DD-PBE0 on HSE06 geometries run on 4H-carborundum, vacancy-Ge pair (v_{C}–Ge_{Si}), 4H polytype, charge -1, spin 1/2, on the hexagonal site of C and the hexagonal site of Si, about C1 symmetry, nucleus: C with 4 Si at 1.88 to 1.91 Å, 1.91 Å from the atom with the most spin finished: ¹³C Fermi contact term a = 45.7 MHz, dipolar ¹³C hyperfine coupling constant T (A∥ = a_iso + 2T) = 4.71 MHz, Voronoi atomic spin population ρ = 0.059 electrons
r2SCAN on HSE06 geometries run on α-quartz silicon dioxide (P3_221, No. 154), Cu-C pair (Cu_{i}–C_{O}), charge 0, spin 1/2, about C1 symmetry, nucleus: C with 2 Si at 1.76 Å and 1 Cu at 1.82 Å, part of the defect and with the most spin (remark: in a test radical the isotropic part was over 25% off the all-electron value) finished: ¹³C Fermi contact term a = 114 MHz, dipolar ¹³C hyperfine coupling constant T (A∥ = a_iso + 2T) = 59.3 MHz
r2SCAN on HSE06 geometries run on cubic diamond (carbon), Al substitutional, charge 0, spin 1/2, about C3v symmetry, nucleus: C with 4 C at 1.50 to 1.56 Å, 1.5 Å from the atom with the most spin, mean of 3 alike (remark: in a test radical the isotropic part was over 25% off the all-electron value) finished: ¹³C Fermi contact term a = -8.17 MHz, dipolar ¹³C hyperfine coupling constant T (A∥ = a_iso + 2T) = 3.06 MHz